Simulation summary

According to r2SCAN, Na2In2SiS6 [Cc] has a compression modulus of 25 GPa. At the r2SCAN level, LaAsO3 [P21/c] shows a compression modulus of 82 GPa. At the r2SCAN level, Sn4Al2La3 [C2/m] shows a compression modulus of 58 GPa. At the r2SCAN level, Zn2Ag2La [I4/mmm] shows a compression modulus of 75 GPa. According to r2SCAN+rVV10, C10H24BrN2NaO5 [C2] has a compression modulus of 20 GPa. At the r2SCAN level, Pd6Mg2B [Fm-3m] shows a compression modulus of 152 GPa. At the r2SCAN level, AlRuNbMg [F-43m] shows a compression modulus of 164 GPa. At the r2SCAN level, Al3Ti2 [P4/m] shows a compression modulus of 119 GPa. At the r2SCAN level, Ta2Nb3Ru [Cmmm] shows a compression modulus of 211 GPa. According to r2SCAN, Ga2Zn3Cu4 [R-3m] has a compression modulus of 113 GPa. At the r2SCAN+rVV10 level, C10H12La2O16 [P21/c] shows a compression modulus of 42 GPa. At the r2SCAN+rVV10 level, AuAs3Te4 [I4/mmm] shows a compression modulus of 74 GPa. According to r2SCAN, Pd3Au2Zn2 [C2/m] has a compression modulus of 148 GPa. According to r2SCAN, Al3Zn5La2 [Ibam] has a compression modulus of 78 GPa. At the r2SCAN level, Pt2YSi2 [P4/nmm] shows a compression modulus of 167 GPa. According to r2SCAN, Al2ZnAg [R-3m] has a compression modulus of 95 GPa.